HBr/wz-ZnO(101̄0) adsorption system (6.0 molecules nm⁻², initially bare surface), removal of one surface atom as ZnBr2(g), 1.34 nm² supercell / RPBE//r2SCAN+rVV10 (remark: not checked against measurements; a rebuilt layer, which a real surface needn't reach; an upper bound) / removal energy at the easiest site found, with any ligands taken from the surface -0.12 eV
wurtzite AlN (P63mc), Zr on Al's site, in its lowest form at each charge / DD-r2SCAN (remark: not checked against measurements) / relaxation volume ΔV_rel of the 0 charge state 9.7 Å3 / strain derivative of the formation energy in charge state 0 under tensile biaxial strain in the (001) plane -286 meV/% / dE_f/dε for uniaxial stress ∥ [100] (ε > 0 in tension, q = 0, min. over orientations) -125 meV/% / dE_f/dε for uniaxial stress ∥ [100] (ε > 0 in tension, q = 0, max. over orientations) -90 meV/%
dimerized Si(100)-(2×1) surface saturated with one H atom per dimer atom, reaction Si-H* + TiI4 → Si-I* + TiHI3, 1.18 nm² supercell, gas pressure 10 Pa / transition-state theory on rev-vdW-DF2//r2SCAN+rVV10 (remark: this method missed its lab check on sticking probabilities) / log10 of the net rate per site in s⁻¹ at 150 °C, for this reaction in the absence of competing ones -8.7 / log10 of the net rate per site in s⁻¹ at 250 °C, for this reaction in the absence of competing ones -7.3 / log10 of the net rate per site in s⁻¹ at 350 °C, for this reaction in the absence of competing ones -6.4 / log10 of the net rate per site in s⁻¹ at 450 °C, for this reaction in the absence of competing ones -5.6
4H-silicon carbide, nearest-neighbor F_C–v_Si pair, 4H polytype, charge +1, spin 1, on the hexagonal site of Si and the quasi-cubic site of C, about Cs symmetry, nucleus: Si with 4 C at 1.83 to 1.90 Å, 1.83 Å from the atom with the most spin, mean of 2 alike, the lower in isotropic coupling's size of 2 such / DD-PBE0 on HSE06 geometries / N↑ − N↓ in the atom's Voronoi cell 0.012 electrons
trigonal Nb₂N (diniobium nitride) (P3̄1m, trigonal), vacancy-assisted Si migration, substituting for Nb, as a complex with a vacant Nb site / r2SCAN (remark: this method missed its lab check) / extrinsic diffusion activation energy (fixed vacancy concentration) 2.31 eV
gaseous Sn(NH2)4, name: tetraamidotin / B2GP-PLYP-D3(BJ)//ωB97X-D3(BJ) (remark: not checked against measurements) / VIE 9.10 eV / adiabatic ionization potential 8.39 eV / electron affinity (adiabatic) 0.03 eV / VDE (anion) 1.35 eV
isolated neutral Mg–Ga diatomic system, lowest-energy state found, classical scattering from the repulsive branch, Ga incident on Mg at rest, as a function of laboratory energy / scalar-relativistic r2SCAN (remark: not checked against measurements) / nuclear stopping power per unit atomic number density at 387 eV 435 eV Å² / nuclear stopping power per unit atomic number density at 1161 eV 773 eV Å² / nuclear stopping power per unit atomic number density at 3869 eV 1250 eV Å² / nuclear stopping power per unit atomic number density at 11606 eV 1720 eV Å²
wurtzite AlN containing 50 at.% erbium relative to total cations, stress-free, Al₂₄Er₂₄N₄₈ SQS supercell, one configuration, monodomain / PBEsol (remark: not checked against measurements) / e33 2.74 C m⁻² / e31 -0.70 C m⁻² / e15 -0.22 C m⁻² / effective e31 of a clamped film -2.71 C m⁻²
atomic N on the Si-terminated C54-TiSi2(111) surface, axes a < b < c, 1.5 N atoms/nm², most stable site / rev-vdW-DF2 (remark: the clean surface is partly reconstructed) / maximum atomic displacement d_max in the host 0.53 angstrom / host-lattice strain energy 0.40 eV
germanium (space group Fd-3m) with a substitutional gallium concentration of 1.4×10²¹ atoms/cm³ (3.12 at.%), periodically doped with neutral impurities, r2SCAN cell parameters from before doping, excluding SOC, CB edge read at the L point / TASK on r2SCAN geometries (remark: not checked against measurements) / energy shift on doping of the lowest component of the split conduction band minimum 0.075 eV / spectral weight of the lowest level of the split conduction band edge 74 % / doping-induced shift of the second-lowest level of the split conduction band edge 0.319 eV / spectral weight of the second-lowest level formed by splitting of the conduction band edge Ec 23 %
cubic Nb (niobium) (Im3̄m, cubic), point defect Al_Nb / r2SCAN / relaxation volume in a 216-site supercell -2.5 Å3 / minimum interatomic distance between the defect atom and Nb 2.88 angstrom / QTAIM charge of the Al defect atom -0.28 e
clean Pt(111) surface, MoCl5 adsorbed on a full inhibitor layer of 3-hexyne (bound by hexyne → C6H9* + ½ H2; 3.0 per nm²), less one molecule per cell,, 1.67 nm² supercell, gas pressure 10 Pa / transition-state theory on rev-vdW-DF2//r2SCAN+rVV10 (remark: not checked against measurements; with estimated vibrations) / log10 θeq of the intact molecule at 400 °C, neglecting reactions -3.2